Computed values

formula; case; theory; remark; result
low-density non-crystalline InGaZnO4 (mass density 5.24 g/cm³); "O atom (bonded to 2 In, 1 Ga and 1 Zn; 3.73 Å from the defect) at an O vacancy holding two H (charge +2; as one H on metal and a hydroxyl; the missing O was bonded to 2 Ga and 2 Zn; nearest metals Ga at 1.8 Å, Ga at 1.9 Å, Zn at 2.6 Å, Zn at 3.4 Å and Zn at 3.6 Å)"; r2SCAN; "not checked against measurements; a learned potential made the glass; includes a lasting rearrangement of the glass; without the cell's charged background, about 0.2 eV higher per unit of positive charge; with the core hole its sign may differ"; "initial-state O 1s binding-energy shift (relative to its element's mean in the defect-free film) -0.28 eV; initial-state O 1s binding-energy shift (relative to the same atom without the defect) 0.25 eV"
amorphous In-Ga-Zn oxide (In:Ga:Zn = 1:4:1); "O atom (bonded to 3 Ga; 2.25 Å from the defect) at interstitial H (charge +1; as a hydroxyl; nearest metals Ga at 2.3 Å, Zn at 2.5 Å, Ga at 2.5 Å, Ga at 2.5 Å and Zn at 2.8 Å)"; r2SCAN; "not checked against measurements; a learned potential made the glass; without the cell's charged background, about 0.2 eV higher per unit of positive charge; with the core hole its sign may differ"; "initial-state O 1s binding-energy shift (relative to its element's mean in the defect-free film) -0.50 eV; initial-state O 1s binding-energy shift (relative to the same atom without the defect) 0.06 eV"
a-In–Ga–Zn–O with cation ratio In:Ga:Zn = 2:1:3; "O atom (bonded to 4 In; 3.50 Å from the defect) at interstitial H (charge -1; as a hydroxyl; nearest metals Zn at 2.4 Å, Ga at 2.5 Å, In at 2.7 Å, In at 2.7 Å and In at 2.7 Å)"; r2SCAN; "not checked against measurements; a learned potential made the glass; metals trap two of the electrons, and in HSE06 such forms are almost never as stable as charge +1; includes a lasting rearrangement of the glass; without the cell's charged background, about 0.2 eV higher per unit of positive charge; with the core hole its sign may differ"; "initial-state O 1s binding-energy shift (relative to its element's mean in the defect-free film) 0.43 eV; initial-state O 1s binding-energy shift (relative to the same atom without the defect) 0.36 eV"
a-In–Ga–Zn–O with cation ratio In:Ga:Zn = 2:1:1; "O atom (bonded to 1 In and 2 Ga; 3.11 Å from the defect) at an O vacancy (charge 0; the missing O was bonded to 1 In, 1 Ga and 1 Zn; nearest metals Ga at 1.5 Å, In at 1.7 Å, Zn at 2.0 Å, Ga at 3.1 Å and Zn at 3.5 Å)"; r2SCAN; "not checked against measurements; a learned potential made the glass; with the core hole its sign may differ"; "initial-state O 1s binding-energy shift (relative to its element's mean in the defect-free film) 0.49 eV; initial-state O 1s binding-energy shift (relative to the same atom without the defect) -0.15 eV"
gallium zinc oxide (amorphous, 1 Ga per 2 Zn); "O atom (bonded to 1 Ga and 3 Zn; 3.66 Å from the defect) at an O vacancy holding one H (charge -1; as H on metal; the missing O was bonded to 4 Zn; nearest metals Zn at 1.6 Å, Zn at 1.8 Å, Zn at 1.9 Å, Zn at 2.1 Å and Zn at 2.9 Å)"; r2SCAN; "not checked against measurements; a learned potential made the glass; it may ionize in a larger cell; metals trap two of the electrons, and in HSE06 such forms are almost never as stable as charge +1; without the cell's charged background, about 0.2 eV higher per unit of positive charge; with the core hole its sign may differ"; "initial-state O 1s binding-energy shift (relative to its element's mean in the defect-free film) 0.37 eV; initial-state O 1s binding-energy shift (relative to the same atom without the defect) -0.09 eV"
a-In–Ga–Zn–O with cation ratio In:Ga:Zn = 4:2:3; "O atom (bonded to 3 In; 3.73 Å from the defect) at interstitial H (charge +1; as a hydroxyl; nearest metals Ga at 2.4 Å, Zn at 2.5 Å, In at 2.5 Å, Zn at 2.7 Å and In at 2.7 Å)"; r2SCAN; "not checked against measurements; a learned potential made the glass; without the cell's charged background, about 0.2 eV higher per unit of positive charge; with the core hole its sign may differ"; "initial-state O 1s binding-energy shift (relative to its element's mean in the defect-free film) -0.17 eV; initial-state O 1s binding-energy shift (relative to the same atom without the defect) 0.11 eV"
gallium zinc oxide (amorphous, 2 Ga per 1 Zn); "O atom (bonded to 3 Ga; 3.86 Å from the defect) at interstitial H (charge -1; as a hydroxyl; nearest metals Ga at 2.5 Å, Ga at 2.5 Å, Zn at 2.6 Å, Zn at 2.7 Å and Ga at 3.1 Å)"; r2SCAN; "not checked against measurements; a learned potential made the glass; metals trap two of the electrons, and in HSE06 such forms are almost never as stable as charge +1; includes a lasting rearrangement of the glass; without the cell's charged background, about 0.2 eV higher per unit of positive charge; with the core hole its sign may differ"; "initial-state O 1s binding-energy shift (relative to its element's mean in the defect-free film) -0.18 eV; initial-state O 1s binding-energy shift (relative to the same atom without the defect) -0.05 eV"
indium gallium oxide (amorphous, 1 In per 1 Ga); "O atom (bonded to 3 In and 1 Ga; 3.01 Å from the defect) at an O vacancy holding one H (charge +1; as H on metal; the missing O was bonded to 1 In and 2 Ga; nearest metals Ga at 1.7 Å, In at 2.2 Å, Ga at 2.8 Å, In at 3.4 Å and Ga at 3.6 Å)"; r2SCAN; "not checked against measurements; a learned potential made the glass; includes a lasting rearrangement of the glass; without the cell's charged background, about 0.2 eV higher per unit of positive charge; with the core hole its sign may differ"; "initial-state O 1s binding-energy shift (relative to its element's mean in the defect-free film) 0.46 eV; initial-state O 1s binding-energy shift (relative to the same atom without the defect) -0.35 eV"
amorphous In-Ga-Zn oxide (In:Ga:Zn = 1:3:6); "O atom (bonded to 1 Ga and 2 Zn; 3.81 Å from the defect) at an O vacancy holding one H (charge +1; as H on metal; the missing O was bonded to 1 In, 1 Ga and 2 Zn; nearest metals Ga at 1.9 Å, Zn at 2.0 Å, Zn at 2.4 Å, In at 2.8 Å and Zn at 3.6 Å)"; r2SCAN; "not checked against measurements; a learned potential made the glass; without the cell's charged background, about 0.2 eV higher per unit of positive charge; with the core hole its sign may differ"; "initial-state O 1s binding-energy shift (relative to its element's mean in the defect-free film) 0.37 eV; initial-state O 1s binding-energy shift (relative to the same atom without the defect) 0.03 eV"
a-In–Ga–Zn–O with cation ratio In:Ga:Zn = 2:1:2; "O atom (bonded to 1 Ga and 3 Zn; 2.79 Å from the defect) at interstitial H (charge -1; as H on metal; nearest metals Ga at 1.6 Å, Ga at 2.1 Å, Zn at 2.9 Å, Ga at 3.2 Å and Ga at 3.2 Å)"; r2SCAN; "not checked against measurements; a learned potential made the glass; usually not the lowest form at this charge; without the cell's charged background, about 0.2 eV higher per unit of positive charge; with the core hole its sign may differ"; "initial-state O 1s binding-energy shift (relative to its element's mean in the defect-free film) 0.46 eV; initial-state O 1s binding-energy shift (relative to the same atom without the defect) -0.06 eV"
amorphous Ga-Zn oxide (Ga:Zn = 1:5); "O atom (bonded to 4 Zn; 2.42 Å from the defect) at an O vacancy (charge +2; the missing O was bonded to 4 Zn; nearest metals Zn at 1.9 Å, Zn at 2.4 Å, Zn at 2.7 Å, Zn at 2.8 Å and Ga at 3.1 Å)"; r2SCAN; "not checked against measurements; a learned potential made the glass; includes a lasting rearrangement of the glass; without the cell's charged background, about 0.2 eV higher per unit of positive charge; with the core hole its sign may differ"; "initial-state O 1s binding-energy shift (relative to its element's mean in the defect-free film) 0.82 eV; initial-state O 1s binding-energy shift (relative to the same atom without the defect) 0.74 eV"
a-In–Ga–Zn–O with cation ratio In:Ga:Zn = 4:1:1; "O atom (bonded to 2 In and 1 Ga; to 3 In and 1 Ga without the defect; 2.72 Å from the defect) at an O vacancy holding one H (charge +1; as H on metal; the missing O was bonded to 1 In and 2 Ga; nearest metals Ga at 1.8 Å, In at 2.3 Å, Ga at 2.7 Å, In at 3.6 Å and In at 3.6 Å)"; r2SCAN; "not checked against measurements; a learned potential made the glass; without the cell's charged background, about 0.2 eV higher per unit of positive charge; with the core hole its sign may differ"; "initial-state O 1s binding-energy shift (relative to its element's mean in the defect-free film) 0.15 eV; initial-state O 1s binding-energy shift (relative to the same atom without the defect) -0.06 eV"
amorphous Al2O3 on amorphous InGaZnO4; model's only O atom bonded to three Al and one Zn in the amorphous Al2O3 in a stack; PBEsol on HSE06 geometries; "atoms' shifts narrowly missed their lab check; one small model of the interface; the band offset between the layers probably has the wrong sign"; initial-state O 1s binding-energy shift (relative to the mean line inside the amorphous InGaZnO4) -0.60 eV
amorphous In-Ga-Zn oxide (In:Ga:Zn = 2:3:1); "O atom (bonded to 3 In; 3.48 Å from the defect) at interstitial H (charge -1; as H on metal; nearest metals Ga at 1.6 Å, In at 2.2 Å, Ga at 3.0 Å, Zn at 3.0 Å and Ga at 3.3 Å)"; r2SCAN; "not checked against measurements; a learned potential made the glass; usually not the lowest form at this charge; includes a lasting rearrangement of the glass; without the cell's charged background, about 0.2 eV higher per unit of positive charge; with the core hole its sign may differ"; "initial-state O 1s binding-energy shift (relative to its element's mean in the defect-free film) -0.87 eV; initial-state O 1s binding-energy shift (relative to the same atom without the defect) -0.14 eV"
am-In2O3; "O atom (bonded to 4 In; 2.45 Å from the defect) at interstitial H (charge -1; as H on metal; nearest metals In at 1.8 Å, In at 2.3 Å, In at 2.5 Å, In at 2.5 Å and In at 3.2 Å)"; r2SCAN; "not checked against measurements; a learned potential made the glass; usually not the lowest form at this charge; without the cell's charged background, about 0.2 eV higher per unit of positive charge; with the core hole its sign may differ"; "initial-state O 1s binding-energy shift (relative to its element's mean in the defect-free film) 0.10 eV; initial-state O 1s binding-energy shift (relative to the same atom without the defect) 0.20 eV"
a-In–Ga–Zn–O with cation ratio In:Ga:Zn = 3:1:2; "O atom (bonded to 3 In and 1 Ga; 2.89 Å from the defect) at interstitial H (charge -1; as H on metal; nearest metals Zn at 1.8 Å, In at 1.8 Å, Ga at 2.3 Å, Zn at 2.6 Å and In at 3.5 Å)"; r2SCAN; "not checked against measurements; a learned potential made the glass; usually not the lowest form at this charge; without the cell's charged background, about 0.2 eV higher per unit of positive charge; with the core hole its sign may differ"; "initial-state O 1s binding-energy shift (relative to its element's mean in the defect-free film) 0.46 eV; initial-state O 1s binding-energy shift (relative to the same atom without the defect) -0.06 eV"